DFT results

Compound	Space group	Method	Result
Rb3Tl2I5	C2/m	r²SCAN+rVV10	hole effective mass along b 2.0 m₀; hole effective mass along a direction 15° from [10−1] 5.5 m₀; hole effective mass along a direction 5° from [101] 14 m₀
Cs2CeCl6	P-3m1	r²SCAN+rVV10	hole effective mass in the ab plane 4.5 m₀; effective mass of holes in the c direction 3.4 m₀
ordered Rb0.5Na0.5PbAs	P3m1	r²SCAN+rVV10	hole effective mass in the ab plane 0.58 m₀; effective mass of holes in the c direction 0.26 m₀
CaNi2RuO6	R3	r²SCAN+U	hole effective mass in the ab plane 11 m₀; effective mass of holes in the c direction 7.7 m₀
HgUCl4	C2/c	r²SCAN+rVV10	effective mass of holes in the c direction 0.49 m₀; effective hole mass m_h along the reciprocal axis a* 17 m₀; hole effective mass along b 27 m₀
K2TlAs	P21/m	r²SCAN+rVV10	hole effective mass at 17° from the a axis 0.43 m₀; hole effective mass along b 1.5 m₀; hole effective mass at 17° from the normal to the ab plane 6.2 m₀
CmMnPO	P4/nmm	r²SCAN	hole effective mass in the ab plane 0.54 m₀; effective mass of holes in the c direction 20 m₀
Y2MgRhO6	P21/c	r²SCAN	hole effective mass along b 3.5 m₀; hole effective mass at 14° from the a axis 7.3 m₀; hole effective mass at 14° from the normal to the ab plane 24 m₀
Lu2NiMnO6	P21/c	r²SCAN+U	hole effective mass at 15° from the normal to the ab plane 3.1 m₀; hole effective mass along b 3.2 m₀; hole effective mass at 15° from the a axis 4.1 m₀
C28H24Co2N6O12	P-1	r²SCAN+rVV10	hole effective mass along a direction 3° from [110] 13 m₀
UHTe2	R3m	r²SCAN+rVV10	hole effective mass in the ab plane 6.3 m₀; effective mass of holes in the c direction 33 m₀
MnScF7	P21	r²SCAN+U	hole effective mass along b 4.0 m₀
Na2MgMnO4	P2/m	r²SCAN+U	hole effective mass along b 1.0 m₀
Li2BeGeO4	I-4	r²SCAN	hole effective mass in the ab plane 2.7 m₀; effective mass of holes in the c direction 2.2 m₀
Ca6VN5	P63/mcm	r²SCAN	hole effective mass in the ab plane 10 m₀; effective mass of holes in the c direction 0.63 m₀
Ba2Pb2YCu3O8	P2221	r²SCAN	effective mass of holes in the c direction 0.70 m₀; effective hole mass parallel to a 1.2 m₀
C15H12ClF2N3O3	P-1	r²SCAN+rVV10	hole effective mass along [110] 6.5 m₀
Nd2(C3H2O6)3·6H2O	R32	r²SCAN+rVV10	hole effective mass in the ab plane 5.5 m₀; effective mass of holes in the c direction 2.3 m₀
Sr2AmO4	Pbam	r²SCAN	effective mass of holes in the c direction 2.1 m₀; hole effective mass along b 20 m₀
ZnIn2Cl2F2	C2/m	r²SCAN+rVV10	hole effective mass along b 0.38 m₀; effective mass of holes at 3° to the bc-plane normal 0.95 m₀; valence-band hole effective mass at an angle of 3° to c 1.9 m₀
Cs2CuBr4	P4/mmm	r²SCAN+rVV10	hole effective mass in the ab plane 4.2 m₀
C26H31NO3	P1	r²SCAN+rVV10	hole effective mass at 7° from the a axis 12 m₀; hole effective mass along a direction 11° from [01−1] 49 m₀
Cs2IrF6	P-3m1	r²SCAN	hole effective mass in the ab plane 32 m₀
Tl3NdBi2S6	C2/m	r²SCAN+rVV10	hole effective mass along a direction 12° from [10−1] 0.80 m₀; hole effective mass along a direction 17° from [101] 1.0 m₀; hole effective mass along b 1.2 m₀